Computed values

r2SCAN+rVV10 predicts that CoPtTe4 [C2/m] has a field gradient Vzz (Co) of 2.41 ×10²¹ V/m², a field gradient's asymmetry (Co) of 0.44, a quadrupole coupling size (Co) of 24.4 MHz and a highest NQR line (Co) of 5.13 MHz. r2SCAN meta-GGA gives NiCe3Ge2 [Pnma] a volume of 24.5 Å³ per atom. r2SCAN meta-GGA gives Zr3SnO [Cmcm] an elastic constant (C44) of 54.6 GPa, an elastic constant (C55) of 70.4 GPa and an elastic constant (C66) of 97.7 GPa. r2SCAN meta-GGA predicts that KSn2As3O12 [R-3c] has an electron effective mass of 0.35 electron masses. r2SCAN meta-GGA predicts that K2BaIrO5 [Immm] has an electron mass (along a) of 1.0 m_e and an electron mass (along b) of 8.3 m_e. r2SCAN meta-GGA gives AgHf4Si4 [C2/m] a unscreened plasma energy of free electrons of 3.20 eV, a least unscreened plasma energy over polarisations of 3.09 eV, a lowest plasmon of 18.43 eV, a sunlight absorbed by an opaque piece of 48 %, a daylight through a 10 nm film of 25 % and a width of hyperbolic range of 0.00 eV. r2SCAN meta-GGA predicts that RhNb3N [Cmcm] has a nearest neighbours (Nb–N) of 2.14 Å and a nearest neighbours (Nb–Rh) of 2.70 Å. r2SCAN+rVV10 gives ZrSe3 [Cmcm] a nearest neighbours (Se–Se) of 2.35 Å and a nearest neighbours (Zr–Se) of 2.73 Å. r2SCAN+rVV10 predicts that CaSr5Se6 [C2/m] has a nearest neighbours (Ca–Se) of 3.03 Å and a nearest neighbours (Sr–Se) of 3.09 Å. r2SCAN+U predicts that UHgTl2Br6 [P1] has a formation energy of -1.19 eV per atom. r2SCAN meta-GGA gives Os2Eu3O10 [C2/m] a volume of 12.5 Å³ per atom. r2SCAN meta-GGA gives MoFeRhPt [I-4m2] a states at Fermi level with spin-orbit coupling of 0.53 per eV per atom.